Calculated properties

* AuCu I: LDA DOS near EF (about ±0.4 eV) 0.296 states/eV per atom
* intermetallic BaPdGa6 [P4/mmm, tetragonal], Cu_Pd, 1 out of 4: r²SCAN+SOC DOS near EF (about ±0.4 eV) 0.284 states/eV per atom
* tantalum bismuth sulfide Ta3Bi2S6 [P63/mcm, hexagonal]: HSE06 DOS near EF (about ±0.4 eV) 0.304 states/eV per atom
* tantalum boride Ta3B2 [P4/mbm, tetragonal], Hf_Ta (12-fold site), 1 out of 24: LDA (remark: doubtful: the average over energy may be far from the value at the Fermi level itself, and can even change the other way) DOS near EF (about ±0.4 eV) 0.320 states/eV per atom
* intermetallic Ta3WAl12 [Immm, orthorhombic]: PBEsol DOS near EF (about ±0.4 eV) 0.284 states/eV per atom, ΔH_mix relative to TaAl3 (I4/mmm) and WAl3 (I4/mmm) -3.469 meV per atom
* tungsten titanium molybdenum silicide W2TiMoSi4 [Pmm2, orthorhombic], neutral V_Ti (next to 6 Si, 2 Ti and 4 W), cell size N_atoms = 32: r²SCAN+SOC DOS near EF (about ±0.4 eV) 0.425 states/eV per atom
* tungsten ruthenium silicide WRu5Si4 [P4/mmm, tetragonal], Pd_Ru (8-fold site), with 10% palladium: PBEsol DOS near EF (about ±0.4 eV) 0.360 states/eV per atom
* Ni10Ag2ZnSb3 [Pmm2], close pair: BEEF-vdW DOS near EF (about ±0.4 eV) 0.781 states/eV per atom
* calcium copper gallium silicide Ca2Cu4GaSi3 [P-4m2, tetragonal], neutral V_Ca, cell size N_atoms = 30: r²SCAN DOS near EF (about ±0.4 eV) 0.401 states/eV per atom
* iron bismuth oxide FeBiO4 [Cmmm, orthorhombic], neutral O_i, cell size N_atoms = 24: HSE06 DOS near EF (about ±0.4 eV) 0.070 states/eV per atom, spin polarization P close to the Fermi level -0.15 %, maximum atom-resolved spin moment 4.154 μ_B
* cobalt niobium germanide CoNbGe2 [P4/nmm, tetragonal]: PBEsol DOS near EF (about ±0.4 eV) 0.644 states/eV per atom
* tantalum nitride Ta4N3 [Fmmm, orthorhombic]: BEEF-vdW DOS near EF (about ±0.4 eV) 0.328 states/eV per atom
* intermetallic Mg5PtZn4 [P4/mmm, tetragonal], neutral Pt_Zn (8-fold site), cell size N_atoms = 40: rev-vdW-DF2 DOS near EF (about ±0.4 eV) 0.299 states/eV per atom
* C15 NbCo2, Mg_Nb, 1 out of 8: HSE06 DOS near EF (about ±0.4 eV) 0.502 states/eV per atom, spin polarization P close to the Fermi level 2.62 %, net spin magnetization integrated over the cell 34.63 μ_B, maximum atom-resolved spin moment 2.182 μ_B
* barium rhodium boride BaRhB [P4/nmm, tetragonal], Cu_Rh, 1 out of 8: HSE06 DOS near EF (about ±0.4 eV) 0.515 states/eV per atom
* mercury lead telluride HgPbTe2 [P4/mmm, tetragonal]: WC (remark: doubtful) DOS near EF (about ±0.4 eV) 0.499 states/eV per atom